According to PET-MAD-S 1.6 (machine-learned potential), rhombohedral PbCaTi₂O₆ (space group R3m, rhombohedral) (-3% biaxial strain in the (0001) plane) has an energy relative to the unstrained cell of 23.53 meV/atom and a mean in-plane stress, positive in tension of -10.97 GPa.
According to WC, tetragonal NaAgO (space group P4/mmm, tetragonal) (remark: without LO-TO splitting) has a highest zone-center phonon of 591 cm-1.
According to PBE+D3(BJ), LiNaO (space group P4/nmm) (-2.4% biaxial strain in the (001) plane) has a theoretical smallest direct gap of 3.700 eV.
At the SevenNet-0 (machine-learned potential) level, NaTi4BiO8 (space group R3m) shows a lowest optical phonon at the zone centre (negative if imaginary) of 89.42 cm⁻¹.
According to MACE-MPA-0 (machine-learned potential), rhombohedral ordered In₀.₈Al₀.₂N (space group R3m, rhombohedral) has a bulk modulus of 125 GPa.
At the SevenNet-0 (machine-learned potential) level, monoclinic ordered PtGe₀.₁₂₅Si₀.₈₇₅ (space group Pm, monoclinic) (-2.4% biaxial strain in the (001) plane) shows a volume of 16 Å³/atom.
At the RPBE+U level, HfZrGe2O8 (space group I-4m2) shows a volume of 12 Å³/atom.
According to PBE, monoclinic Cd₈S₄Se₃Te (space group Pm, monoclinic) (+2% uniaxial strain along [001], other dimensions held) has a mean distance to the nearest neighbour of 2.629 Å, a shortest distance from Cd to its first shell of neighbours of 2.575 Å and a longest distance from Cd to its first shell of neighbours of 2.860 Å.